| crystal | case | functional | equilibrium length of the product's newly created Ti-O bond [angstrom] |
|---|---|---|---|
| hydroxylated MgO(111), with 13.1 bridging OH per nm² | reaction O-H* + Ti(NMe2)4 → O-Ti(NMe2)3* + HNMe2 (first ligand exchange), slab area 0.91 nm² per cell | r2SCAN+rVV10 | 1.78 |